HfS2 (P-3m1) with 11.1% of the Hf sites occupied by Ta (1.7×10²¹ cm⁻³), layered bulk crystal, periodic neutral dopants, pristine r2SCAN+rVV10 cell, no SOC / r2SCAN on r2SCAN+rVV10 geometries (remark: not checked against measurements) / mean energy of the minority-spin Ta d level in the conduction band (above the valence band edge): 1.78 eV / bottom of the minority-spin Ta d level in the conduction band (above the valence band edge): 1.33 eV / top of the minority-spin Ta d level in the conduction band (above the valence band edge): 2.33 eV / filling of the minority-spin Ta d level in the conduction band: 1.0 % / share on Ta of the minority-spin Ta d level in the conduction band: 35 %